Calculated properties

crystal	space group	system	method	remark	result
InGaAlN3	P2_1	(100)-oriented surface, 9.8 Å thick	r2SCAN+D3(BJ)	-	electron affinity 3.83 eV
ordered In0.4Al0.6As	Cm	point defect Va_In^{×}, 30-atom supercell, referenced to the pure elements	GGA-PBEsol	-	defect formation enthalpy ΔHf 3.38 eV
cinnabar CdTe	-	(10-10)-oriented surface, 9.1 Å thick	r²SCAN	doubtful: it includes the strain energy of another functional's geometry	surface energy per unit area 0.41 J/m²
Sc2AlN3	P4/nmm	point defect Zn_Al, 1 of 8 replaced	GGA-PBE	doubtful	total magnetic moment per cell 0.492 Bohr magnetons; largest single-site spin moment (m_max) 0.080 Bohr magnetons